Computed values

We ran r²SCAN+rVV10 on monoclinic Cs₂RbK₃Br₆ [C2/m, #12] and found that its formation energy is -1.98 eV/atom. When Rb2NaYbF6 [R-3] is calculated with r²SCAN, the formation energy is -3.47 eV/atom. We ran r²SCAN on orthorhombic IrIn₃ [Pnma, #62] and found that its formation energy is -0.27 eV/atom. When Cr(NH3)4(OH)Cl2·2H2O [P-1] is calculated with r²SCAN+U+rVV10, the formation energy is -0.82 eV/atom.